{"compound": "AuBe", "space_group": "No. 198", "system": "neutral vacancy on the Au sublattice (VAu), supercell of 32 atoms, under beryllium-rich conditions", "method": "PBEsol", "remark": "doubtful", "formation energy [eV]": 1.26}
{"compound": "ScInCS", "space_group": "No. 156", "system": "neutral vacancy on the In sublattice (VIn), 36-atom simulation cell, with respect to the elemental phases", "method": "PET-OMat-S (machine-learned potential)", "formation energy [eV]": 3.59}
{"compound": "ZnSe", "system": "neutral vacancy on the Se sublattice (VSe), supercell of 32 atoms, under selenium-rich conditions", "method": "PBEsol", "formation energy [eV]": 3.72}
{"compound": "Cu2InGaO4", "space_group": "No. 164", "system": "neutral native In interstitial (In_{i}), 32-atom simulation cell, with respect to the elemental phases", "method": "MACE-MPA-0 (machine-learned potential)", "formation energy [eV]": 2.97}
{"compound": "AgCu3O2", "space_group": "R-3m", "system": "neutral Ag vacancy, 24-atom cell, from the pure elements", "method": "optB88-vdW", "remark": "doubtful: it includes the strain energy of another functional's geometry", "formation energy [eV]": 0.63}
{"compound": "Cd2AsI", "space_group": "No. 160", "system": "neutral vacancy on the Cd sublattice (VCd) (4-fold site), 28-atom simulation cell, with respect to the elemental phases", "method": "LAK", "remark": "doubtful: it includes the strain energy of another functional's geometry", "formation energy [eV]": 0.68}
{"compound": "GaCCl", "space_group": "No. 164", "system": "neutral H interstitial (H_{i}), 24-atom simulation cell, with respect to the elemental phases", "method": "LDA", "remark": "doubtful: it includes the strain energy of another functional's geometry", "formation energy [eV]": 0.20}
{"compound": "SnGe3Si2N8", "space_group": "No. 6", "system": "neutral native Si interstitial (Si_{i}), 28-atom simulation cell, with respect to the elemental phases", "method": "PET-OMat-S (machine-learned potential)", "formation energy [eV]": 3.11}
{"compound": "Ga2TeSe", "space_group": "No. 186", "system": "neutral vacancy on the Se sublattice (VSe), 32-atom simulation cell, with respect to the elemental phases", "method": "LDA", "remark": "doubtful: it includes the strain energy of another functional's geometry", "formation energy [eV]": 3.17}
{"compound": "SnPt2Se6", "space_group": "No. 148", "system": "neutral Se on the Sn site (SeSn), 36-atom simulation cell, with respect to the elemental phases", "method": "r²SCAN", "remark": "doubtful: it includes the strain energy of another functional's geometry", "formation energy [eV]": 2.08}
{"compound": "GaInAsSb", "space_group": "P3m1", "system": "neutral Ga vacancy (next to 4 As), 36-atom cell, from the pure elements", "method": "PBE", "formation energy [eV]": 2.79}
{"compound": "GaAlAs2", "space_group": "No. 8", "system": "neutral vacancy on the Ga sublattice (VGa) (site 2 of 3), 36-atom simulation cell, with respect to the elemental phases", "method": "LDA", "remark": "doubtful: it includes the strain energy of another functional's geometry", "formation energy [eV]": 3.62}
{"compound": "SnSi4C5", "space_group": "R3m", "system": "neutral Si vacancy (site 1 of 4), 40-atom cell, from the pure elements", "method": "PET-OMat-S (machine-learned potential)", "formation energy [eV]": 6.92}
{"compound": "NbWSe4", "space_group": "No. 187", "system": "neutral vacancy on the Nb sublattice (VNb), 24-atom simulation cell, with respect to the elemental phases", "method": "PET-OMat-S (machine-learned potential)", "remark": "doubtful: it includes the strain energy of another functional's geometry", "formation energy [eV]": 4.14}
{"compound": "CuZn2GaS4", "space_group": "I-42m", "system": "neutral Ga-on-Cu antisite, 32-atom cell, from the pure elements", "method": "LDA", "remark": "doubtful: it includes the strain energy of another functional's geometry", "formation energy [eV]": 1.64}
{"compound": "CsPbBr3", "space_group": "No. 140", "system": "neutral Br on the Pb site (BrPb), 30-atom simulation cell, with respect to the elemental phases", "method": "PBE", "remark": "doubtful", "formation energy [eV]": 3.65}
{"compound": "HfZrO4", "space_group": "No. 115", "system": "neutral vacancy on the Zr sublattice (VZr), 24-atom simulation cell, with respect to the elemental phases", "method": "PBEsol", "formation energy [eV]": 16.48}
{"compound": "PtAu", "space_group": "P4/mmm", "system": "neutral Au vacancy, 32-atom cell, Pt-rich", "method": "PBEsol", "formation energy [eV]": 1.36}
{"compound": "AlInGa2O6", "space_group": "R3", "system": "neutral O interstitial, 40-atom cell, from the pure elements", "method": "r²SCAN", "formation energy [eV]": 2.50}
{"compound": "SiGe", "space_group": "No. 156", "system": "neutral native Si interstitial (Si_{i}), supercell of 36 atoms, under silicon-rich conditions", "method": "r²SCAN", "remark": "doubtful: it includes the strain energy of another functional's geometry", "formation energy [eV]": 3.43}
{"compound": "Li15Si4", "space_group": "No. 220", "system": "neutral vacancy on the Si sublattice (VSi), supercell of 38 atoms, under lithium-rich conditions", "method": "rSCAN", "remark": "doubtful: it includes the strain energy of another functional's geometry", "formation energy [eV]": -0.17}
{"compound": "SnSi7", "space_group": "No. 25", "system": "neutral vacancy on the Si sublattice (VSi) (site 3 of 5), supercell of 32 atoms, under silicon-rich conditions", "method": "PBEsol", "remark": "doubtful: it includes the strain energy of another functional's geometry", "formation energy [eV]": 3.73}
{"compound": "PbZnO2", "space_group": "No. 129", "system": "neutral Pb on the Zn site (PbZn), 32-atom simulation cell, with respect to the elemental phases", "method": "TPSS", "remark": "doubtful: it includes the strain energy of another functional's geometry", "formation energy [eV]": 1.61}
{"compound": "B2 AlRh", "space_group": "Pm-3m", "system": "neutral Al-on-Rh antisite, 32-atom cell, Rh-rich", "method": "PET-OMat-S (machine-learned potential)", "formation energy [eV]": 4.86}